Calculated properties

* clean (100)-oriented TiN surface, reaction SiMe2(C2H4CF3)(NMe2) → C7H15F3NSi* + H* (by C-H scission, on the surface's metal atoms; SiMe2(C2H4CF3)(NMe2) = (dimethylamino)dimethyl(3,3,3-trifluoropropyl)silane), A = 1.16 nm², P = 10 Pa: transition-state theory on rev-vdW-DF2//r²SCAN+rVV10 (remark: this method missed its lab check on sticking probabilities) Arrhenius activation energy of the reaction from the adsorbed state (250 °C) 1.37 eV, log10 of the rate constant of the reaction from the adsorbed state in s⁻¹ (250 °C) -1.0, log10 of the reverse rate constant in s⁻¹ (250 °C) 2.6, log10 of the reaction probability per collision (250 °C) -11.5
* bare (110) face of tungsten, reaction Hf(NMe2)4 → C8H23HfN4* + H* (by C-H scission; Hf(NMe2)4 = tetrakis(dimethylamido)hafnium) at a full inhibitor layer of dichlorodimethylsilane (bound by SiMe2Cl2 → SiC2H6* + 2 Cl*; 2.0 per nm²), less one molecule per cell,, A = 1.48 nm², P = 10 Pa: transition-state theory on rev-vdW-DF2//r²SCAN+rVV10 (remark: not checked against measurements; assumes that the H is carried off; with estimated vibrations) log10 of the net rate per site in s⁻¹, ignoring competing reactions (150 °C) 0.3, log10 of the net rate per site in s⁻¹, ignoring competing reactions (250 °C) -1.0, log10 of the net rate per site in s⁻¹, ignoring competing reactions (350 °C) -1.9
* amorphous Si3N4 with 4.3 NH2 and 4.3 NH per nm², carrying the product of N-H* + Ru(cymene)(chd) → N-Ru(cymene)(chd·H)*, reaction Ru(cymene)(chd·H)* + H2 → Ru(chd·H)(H2)* + cymene (with the co-reactant's H-H bond parted), 1.16 nm² cell: rev-vdW-DF2//r²SCAN+rVV10 (remark: not checked against measurements; a lower path may exist; crowded by its periodic images; its edge-sharing tetrahedra may be unusually reactive; one patch of a glass that a learned potential made; the reference surface relaxed to a lower form; the saddle covers only part of the step; the slab has a lower form; the surface rearranged as it relaxed) activation barrier (from the adsorbed state) 0.84 eV, transition-state energy (relative to the separated reactants) 0.73 eV
* a-SiO2 (4.1 OH/nm²), bis(N,N'-diisopropylacetamidinato)cobalt adsorbed, A = 1.45 nm², P = 10 Pa: transition-state theory on rev-vdW-DF2//r²SCAN+rVV10 (remark: not checked against measurements; one patch of a glass that a learned potential made; the slab has a lower form) log10 of the equilibrium fractional coverage by the intact molecule, ignoring reactions (250 °C) -4.9
* bare Si(100) slab with buckled Si–Si dimers in p(2×2) periodicity, reaction SiCl4 → SiCl3* + Cl*, A = 1.18 nm², P = 10 Pa: transition-state theory on r²SCAN+rVV10 (remark: this method missed its lab check on sticking probabilities; a lower path may exist; the path was followed in a higher electronic state) Arrhenius activation energy of the reaction from the adsorbed state (250 °C) 0.34 eV, log10 of the prefactor of the reaction from the adsorbed state in s⁻¹ (250 °C) 12.2
* F-terminated amorphous HfO2 (6.7 F nm⁻²), tetrakis(ethylmethylamido)hafnium adsorbed, supercell area of 1.19 nm²: optB88-vdW//r²SCAN+rVV10 (remark: not checked against measurements; crowded by its periodic images; one patch of a glass that a learned potential made; the slab has a lower form) molecular adsorption energy (negative if bound) -2.77 eV
* H-covered Si0.5Ge0.5(100)-(2×1) in which both atoms of every dimer carry one H each, reaction Si-H* + HfCp(NMe2)3 → Si-NMe2* + HfH(C5H5)(NMe2)2 (HfCp(NMe2)3 = (cyclopentadienyl)tris(dimethylamido)hafnium), supercell area of 1.22 nm²: optB88-vdW//r²SCAN+rVV10 (remark: r2SCAN+rVV10 missed its lab check on barriers; one random arrangement of the alloy) activation barrier (from the adsorbed state) 0.89 eV, transition-state energy (relative to the separated reactants) 0.02 eV
* bare (111) face of copper, reaction [C7H5O2]* + HfCl4 → Cl* + [C7H5O2]HfCl3* at a full inhibitor layer of benzoic acid (bound by PhCOOH → C7H5O2* + ½ H2; 5.4 per nm²), less one molecule per cell,, supercell area of 1.48 nm²: r²SCAN+rVV10 Bader charge of the reacting Cu atom at the transition state -0.27 e, Bader charge of the reacting O atom at the transition state -1.27 e, Bader charge of the reacting Hf atom at the transition state 2.43 e, Bader charge of the reacting Cl atom at the transition state -0.60 e
* clean (100)-oriented TiC surface, RuO4 adsorbed, supercell area of 1.21 nm²: r²SCAN+rVV10 (remark: a structure isn't fully relaxed) shortest distance from the molecule's Ru to the surface's C 1.81 Å, shortest distance from the molecule's O to the surface's Ti 1.85 Å, elongation of the molecule's most stretched Ru-O bond on adsorption 13 %, net Bader charge of the adsorbed molecule -2.00 e
* Mo native oxide, modeled as a-MoO3 with 4.1 OH/nm², reaction Ru(tmm)(CO)3 → Ru(tmm)(CO)2* + CO (Ru(tmm)(CO)3 = tricarbonyl(trimethylenemethane)ruthenium), supercell area of 1.46 nm²: optB88-vdW//r²SCAN+rVV10 (remark: r2SCAN+rVV10 missed its lab check on barriers; an approximate top, which may be no true saddle; its electronic state is in doubt; one patch of a glass that a learned potential made) activation barrier (from the adsorbed state) 1.40 eV, transition-state energy (relative to the separated reactants) 0.48 eV
* bare (0001) face of ruthenium, reaction Ru(acac)3 → C15H20O6Ru* + H* (by C-H scission; Ru(acac)3 = tris(acetylacetonato)ruthenium) at a full inhibitor layer of bis(dimethylamino)dimethylsilane (bound by SiMe2(NMe2)2 → SiC6H17N2* + ½ H2; 1.9 per nm²), A = 1.57 nm², P = 10 Pa: transition-state theory on r²SCAN+rVV10 (remark: not checked against measurements; with estimated vibrations) Arrhenius activation energy of the reaction from the adsorbed state (250 °C) 0.54 eV, log10 of the prefactor of the reaction from the adsorbed state in s⁻¹ (250 °C) 9.0, log10 of the rate constant of the reaction from the adsorbed state in s⁻¹ (250 °C) 3.8, log10 of the reverse rate constant in s⁻¹ (250 °C) 4.8, log10 of the reaction probability per collision (250 °C) -6.4
* bare tetragonal W2N(001) (β-Mo2N structure type), reaction Ru(EtCp)2 → C14H17Ru* + H* (by C-H scission, with the H going to the surface's N; Ru(EtCp)2 = bis(ethylcyclopentadienyl)ruthenium), supercell area of 1.46 nm²: rev-vdW-DF2//r²SCAN+rVV10 (remark: r2SCAN+rVV10 missed its lab check on barriers; crowded by its periodic images; its electronic state is in doubt; the adsorbed molecule has a nearly broken bond; the slab has a lower form) activation barrier (from the adsorbed state) 1.84 eV